DFT results

an isolated pair of neutral Hf and Hg atoms, lowest electronic state found, relative to the separate atoms by scalar-relativistic LDA (remark: not checked against measurements; lacks spin-orbit coupling, which matters here) -> energy relative to the separated atoms at R = 1.1 Å 195.1 eV, energy relative to the separated atoms at R = 1.2 Å 124.8 eV, energy relative to the separated atoms at R = 1.3 Å 80.93 eV, energy relative to the separated atoms at R = 1.4 Å 53.05 eV, energy relative to the separated atoms at R = 1.5 Å 35.04 eV, energy relative to the separated atoms at R = 1.6 Å 23.23 eV